formula; symmetry; system; theory; remark; result
W lattice-matched in-plane to an Al(100) substrate; -; -; rev-vdW-DF2; the same calculation in r2SCAN+rVV10 missed its lab check on wetting; "differential formation energy per atom of monolayer 1, unstrained bulk metal reference (wetting if negative) 1.58 eV; per-atom energy of added monolayer 2 with the unstrained bulk metal as zero 0.56 eV; per-atom energy of added monolayer 3 with the unstrained bulk metal as zero 0.46 eV; formation energy of the first monolayer per unit area, from the bulk metal and the bare substrate 3.09 J/m²; binding energy per atom of the first monolayer relative to free atoms (positive = bound) 7.16 eV; burial energy per atom of the first monolayer, below the substrate's top layer -1.03 eV"
In-Ga-Zn oxide (amorphous, 1:1:2 metal atomic ratio); -; In atom (bonded to 5 O at 2.07 to 2.26 Å), defect-free quenched configuration #6; LAK on r2SCAN geometries; "such values missed their lab check, which had only other elements; a learned potential made the glass"; C_Q(¹¹⁵In) 219 MHz
CHCHC(O)CHC* → CCHC(O)CHC* + H* on Ru(0001); -; -; optB88-vdW//rev-vdW-DF2; not checked against measurements; ΔEr (each adsorbed species calculated separately) -0.25 eV
β-Si3N4(0001) slab terminated by 6.0 NH2 and 6.0 NH per square nanometer of surface; -; "Si atom (in Cl2Si; bonded to 2 Cl, and to N and Si of the surface) of reacted SiCl2 (turned into Cl2H2NSi (with NH2 from the slab, on Si)), coverage 0.67 × 10¹⁴ cm⁻²"; PBEsol ΔSCF on r2SCAN+rVV10 geometries; "not checked against measurements; other products may be lower"; ΔBE(Si 2p3/2) vs. gas-phase SiCl2 (reference Si bonded to 2 Cl) -3.53 eV
hydroxylated α-cristobalite SiO2(101) with 4.9 single silanols per nm²; -; "etch step (*O)2(*S)SiF + H(g) → (*O)(*S)SiF• + *OH (H• breaking the Si-O back bond, from the O side; S in place of one of the site's O neighbours), in-plane supercell area: 1.63 nm2"; RPBE//r2SCAN+rVV10; "r2SCAN+rVV10 missed its lab check on barriers; a lower path may exist; semilocal DFT tends to lower or remove radicals' barriers"; "activation energy Ea, referenced to the adsorbed state 1.42 eV; ETS − E_separated reactants 1.50 eV; transition-state energy relative to the final state, ETS − EFS 0.67 eV; max_(i<j) (Ej − Ei) along the reaction path 1.50 eV"
clean (111) surface of copper; -; "O atom (bonded to C; one of 4 alike) of intact adsorbed W(CO)6, coverage 1.14 × 10¹⁴ cm⁻²"; RPBE ΔSCF on r2SCAN+rVV10 geometries; "its lab check passed, but had no case like this; at best metastable, as a reacted form is lower; a charge-transfer final state, so the main line may lie higher"; O 1s binding energy (referenced to the Fermi level, calibrated to one measured line) 532.85 eV
oxidative attack of peracetic acid on the Ge–Si bond of Ge(GeH3)(SiH3)(OH)–SiH3 (a cluster mimicking SiGe) in aqueous medium; -; with 3 extra water molecules treated explicitly, 1 mol L⁻¹ etchant, oxidation via a multistep mechanism; LC-ωPBE-D3(BJ)/SMD//B3LYP-D4; this method missed its lab check; "G(reactant complex) − G(separated reactants) at 25 °C 9.6 kJ/mol; Gibbs energy of activation Δ‡G for TS1 measured from the isolated reactants (formation of the Si-O bond, 25 °C) 84.9 kJ/mol; ΔG(IM1) vs. separated reactants (bond intact, 25 °C) 74.0 kJ/mol; Gibbs energy of the second intermediate relative to the separated reactants (with the bond whole, 25 °C) 63.3 kJ/mol; Gibbs energy of the third transition state relative to the separated reactants (Ge-O forms, Ge-Si breaks and O-O breaks, 25 °C) 89.3 kJ/mol; G(product complex) − G(separated reactants) at 25 °C -428.4 kJ/mol"
Si(100)-(2×1), with one H on each dimer atom; -; "etch step (*Si)2(*SiH)SiF + HF(g) + H2O(g) → (*Si)2SiF2 + *SiH2 + H2O(g) (HF breaking the Si-Si dimer bond, with H2O as the proton's relay; biaxially strained by -2%), 1.14 nm² cell"; HSE06-D3(BJ)//r2SCAN+rVV10; its k-points omit Γ, so the gap may be too wide; "calculated initial thin-slab band gap including surface states 2.07 eV; E_HOMO − E_vac of the slab before reaction -5.50 eV; LUMO level of the slab before the etch step (E_vac = 0) -3.44 eV; calculated electronic gap of the thin slab model at the TS geometry, counting surface states 2.08 eV; calculated thin-slab band gap including surface states after the reaction step and removal of any gaseous product 2.09 eV; top of the slab's occupied states relative to vacuum at the end of the step, with any evolved gas removed -5.53 eV"
Si–Si bond rupture on H₂O attack in aqueous medium (silicon represented by the cluster Si(SiH3)2(OH)–SiH3); -; pure water, 6 explicit water molecules added, via the associative pathway; ωB97M-V/SMD//B3LYP-D4; "this method missed its lab check; the change with temperature is unreliable"; "Gibbs free energy barrier at 80 °C (largest rise from the reactants or any preceding minimum) 106.7 kJ/mol; log10 of the reaction rate per bond in 1/s from the Eyring equation for pure water at 80 °C -2.9; Gibbs free energy barrier at 160 °C (largest rise from the reactants or any preceding minimum) 123.4 kJ/mol; log10 of the reaction rate per bond in 1/s from the Eyring equation for pure water at 160 °C -1.9"
InGaZnO4 (amorphous, quench rate = 3 K/ps); -; Zn atom (bonded to 5 O at 2.00 to 2.27 Å), defect-free quenched configuration #4; r2SCAN with semicore states; "such values missed their lab check; a learned potential made the glass"; ⁶⁷Zn quadrupolar coupling constant C_Q -22.5 MHz
W; Im-3m; Bi on W's site at the 1/2⟨111⟩ 71° mixed dislocation, Burgers vector 1/2⟨111⟩, line along ⟨111⟩, glide plane (110), one defect per 8.2 Å of line; RPBE on PBEsol geometries; the same calculation in r2SCAN missed its lab check; segregation energy to the dislocation, sign chosen so that positive means attraction 2.06 eV
the second intermediate in the aqueous cleavage of the Si-N bond of Si(NH2)2F-NHSiH3 (a cluster model of silicon nitride) by OH⁻; -; "1 further explicit water, etchant at 1 mol/L, associative path; at this point: adduct"; ωB97M-V/SMD//B3LYP-D4; -; "WBI of the Si–N bond to the leaving group 0.34; net atomic charge of the silicon centre from intrinsic atomic orbitals 1.80 e; leaving-nitrogen IAO charge -0.98 e; Wiberg bond index of the newly formed Si–O bond 0.73"
Mn(OH)⁺ + OH dissociation channel of isolated Mn(OH)2⁺; -; -; ωB97M-V//ωB97X-D3(BJ); not checked against measurements; ΔE of dissociation at 0 K 2.50 eV
bare molybdenum(110); -; "MoCl5 adsorbed on a full inhibitor layer of butyl(dimethylamino)dimethylsilane (bound by SiMe2(nBu)(NMe2) → SiC8H20N* + ½ H2; 2.0 per nm²), less one molecule per cell,, supercell area 1.54 nm², p_gas = 10 Pa"; transition-state theory on rev-vdW-DF2//r2SCAN+rVV10; "not checked against measurements; with estimated vibrations"; log₁₀ of the equilibrium fractional surface coverage of the undissociated molecule at 400 °C, reactions excluded 0.0
second transition state for H2SO4-assisted hydrolysis of the Si–N bond in the silicon nitride cluster model Si(NHSiH3)3-NH2 in aqueous solution; -; "3 further explicit waters, etchant at 1 mol/L, its parts already together, associative path; at this point: H transfer"; ωB97M-V/SMD//B3LYP-D4; -; "WBI of the Si–N bond to the leaving group 0.45; net atomic charge of the silicon centre from intrinsic atomic orbitals 1.71 e; leaving-nitrogen IAO charge -0.76 e"
2H-AlN; -; Ni substituting for Al, μ_tot(q = -1) = 2 μB, μ_tot(q = -2) = 1 μB; DD-r2SCAN; such values missed their lab check; "vertical emission energy for radiative capture of an electron by the defect in charge state -1 0.37 eV; vertical optical ionization energy, electron to the conduction band, initial charge state -2 1.70 eV; vertical PL energy, valence band hole captured by the defect at q = -2 4.95 eV; Franck-Condon photoionization energy for hole release from charge -1 6.28 eV"
gas-phase dissociative ionization e⁻ + MoCpCl2 → MoCl2⁺ + Cp + 2 e⁻; -; -; ωB97M-V//ωB97X-D3(BJ); not checked against measurements; thermodynamic threshold energy at 0 K 12.49 eV
bare α-Al2O3(0001); -; ordered monolayer of the carboxylic acid C12H22O2 (R-COOH → RCOO* + H*, R = undec-10-enyl, H* on a surface anion); rev-vdW-DF2; "not checked against measurements; a small difference, which magnifies errors"; "ΔE per added molecule (2.56 → 3.41 molecules/nm², ΔE < 0 favorable) -3.4 eV; ΔE per added molecule (3.41 → 5.11 molecules/nm², ΔE < 0 favorable) -2.7 eV"
hydroxylated monoclinic HfO2(-111), with 2.3 terminal OH and 2.3 bridging OH per nm²; -; "C atom (in C6H15HfN2; bonded to 3 H and C; C-C 1.53 Å) of the adsorbed product of the step O-Hf(NEtMe)3* → O-Hf(NEtMe)(NMeCHMe)* + HNEtMe (earlier: Hf(NEtMe)4 binds at O-H and loses NEtMe as HNEtMe), coverage 0.76 per nm²"; HSE06 ΔSCF on r2SCAN+rVV10 geometries; "not checked against measurements; the product may have lower forms"; C 1s BE shift referenced to C attached to 3 H and one C in TEMAHf vapor 0.36 eV
Rh(111) at a terrace loading of 4.0 F/nm²; -; etch step *RhF2 + *F → RhF3(g) (the Rh is an adatom, and takes F from the terrace), in-plane supercell area: 0.99 nm2; RPBE//r2SCAN+rVV10; "not checked against measurements; its electronic state is in doubt; r2SCAN+rVV10's magnetism here may be an artefact"; "reaction energy to the adsorbed products, before desorption 0.39 eV; E_rxn to the adsorbed product (lowest-energy configuration found) -0.11 eV"
amorphous Si3N4 (4.3 NH2 and 4.3 NH per nm²) relative to amorphous SiO2 (4.1 OH per nm²); -; initial uptake of Hf(NO3)4 with no inhibitor, under 10 Pa of precursor; transition-state theory on r2SCAN+rVV10 (no better than guessing on published processes); "this method missed its lab check on sticking probabilities; first steps on ideal surfaces, not a film's selectivity; one patch of a glass that a learned potential made; the slab has a lower form; this approach missed its lab check on selectivity; uptake on Si3N4 may be too high"; "orders of magnitude by which the uptake rate on Si3N4 exceeds that on SiO2 at 250 °C 1.9; orders of magnitude by which the uptake rate on Si3N4 exceeds that on SiO2 at 350 °C 1.5"
HNMe2 adsorbed on diamond(100)-(2×1), with one H on each dimer atom; -; adsorbed without dissociation, 0.99/nm²; r2SCAN+rVV10; -; "surface deformation energy 0.00 eV; energy cost of distorting the adsorbate from its free geometry to its adsorbed geometry 0.00 eV; adsorbate-surface interaction energy relative to the deformed fragments -0.30 eV; non-local van der Waals contribution to the adsorption energy -0.21 eV"
aqueous cleavage of the Ge-O bond of GeF3-OSiH3 (a cluster model of SiGe's oxide) by H2O2 (keeping its O-O bond); -; 3 extra explicit H2O, [etchant] = 1 M, associative pathway; ωB97M-V/SMD//B3LYP-D4; this method missed its lab check; G(product complex) − G(separated reactants) at 25 °C 3.1 kJ/mol
vacuum-separated Hf0.5Zr0.5O2 (111) slab containing 5 cation planes and constructed from the non-centrosymmetric orthorhombic structure (space group Pca2_1); -; polar axis c, Hf and Zr in alternate planes, with 1 × (3 O replaced by 2 N) on each face per 45 Å² cell; LDA on r2SCAN+rVV10 geometries; not checked against measurements; "bulk energy of the parent phase with respect to monoclinic P21/c bulk 43.3 meV per cation; difference in vacuum energy level, positively poled face minus negatively poled face -1.16 eV"
CH3C(O)2CHC(CH3)O/Ni(111); -; -; RPBE//rev-vdW-DF2; "the same calculation in rev-vdW-DF2 missed its lab check; some starts fell apart, so it may be short-lived"; formation energy relative to CH4(g), H2O(g) and H2(g) 8.24 eV
TiSi2; Cmcm; interstitial H, another low site, H next to 2 Si and 3 Ti, 1.77 Å from the nearest ideal Si site; r2SCAN; -; "ħω_min of the three H normal modes (frozen host) 72 meV; second-lowest of the three local vibrational mode energies of H (host atoms fixed) 118 meV; highest of the three localised-mode energies of hydrogen (frozen host) 152 meV"
Au; Fm-3m, cubic; freestanding 0.77-nm-diameter nanowire oriented along the [111] direction, 19 atoms per unit cell, T = 300 K, transport along the wire axis; r2SCAN; "not checked against measurements; partly reconstructed from the ideal cut"; "ballistic conductance at E − EF = -0.2 eV 3.07 G₀; ballistic conductance at E − EF = -0.1 eV 3.25 G₀; ballistic conductance at E − EF = +0.1 eV 4.00 G₀; ballistic conductance at E − EF = +0.2 eV 4.46 G₀"
amorphous hydrogenated silicon carbonitride (a-SiCN:H) containing 39 at.% hydrogen (Si36N22C28H54 model); -; reaction Si-C + H2S → Si-SH + H-C of one molecule with one Si-C bond, site selected as typical, Si–C distance 1.84 Å, first shell of 2 N and 2 C for the attacked Si, 2 H and 2 Si for the leaving C, Si–C–neighbor angles 106°, 113°, 114°; rev-vdW-DF2 on r2SCAN+rVV10 geometries; "not checked against measurements; the glass is a bond-switching model"; relative energy ΔE of the reactant complex (free gas + empty glass = 0) 0.73 eV
Te-doped 4H-SiC (P6₃mc, 0.781% of Si sites substituted, 3.8×10²⁰ cm⁻³); -; uncharged dopants in a regular array, each on a hexagonal site next to 4 carbon atoms, r2SCAN lattice as before doping, 3m symmetry at the dopant, SOC ignored; TASK on r2SCAN geometries; "not checked against measurements; another form is close in energy, and other methods may prefer it"; "conduction band velocity renormalization v/v_undoped at the nominal Fermi level for one electron per dopant (corrected for Brillouin-zone folding) 0.93; spectral weight retained by the unfolded CB at the energy that one electron per dopant would fill it to 89 %; fraction of conduction-band weight on tellurium at the level one electron per dopant would fill to 3.1 %; projected weight of the undoped conduction band on the atom to be replaced, at the level one electron per dopant would reach 0.6 %"
the reaction RhH(PF3)4* + H* → Rh(PF3)4* + H2* on Si-terminated MnP-type RhSi(011) (axes b < a < c); -; -; harmonic transition-state theory on rev-vdW-DF2; this method missed its lab check on barriers; "log₁₀(k1/s⁻¹), forward step, per site with θ = 1 for each adsorbed reactant, T = 200 °C 6.8; log₁₀(k1/s⁻¹), forward step, per site with θ = 1 for each adsorbed reactant, T = 300 °C 7.7; log₁₀(k1/s⁻¹), forward step, per site with θ = 1 for each adsorbed reactant, T = 400 °C 8.3; 300 °C reverse rate constant per site at unit coverages, log10(k/s⁻¹) 2.7"
gas-phase ion-pair formation e⁻ + NHiPr → MeCH=NH⁺ + CH3⁻ + e⁻; -; parent molecule: isopropylaminyl radical; r2SCAN-D4//ωB97X-D3(BJ); not checked against measurements; thermodynamic threshold energy at 0 K 9.99 eV
surface formed by adsorbing HBr on bare InP(110) at an areal density of 4.1 nm⁻²; -; removal of one surface atom as InBr3(g), in-plane supercell area: 1.47 nm2; r2SCAN+rVV10; "not checked against measurements; an upper bound"; lowest-energy removal cost among the sites examined, any ligands taken off the surface 4.40 eV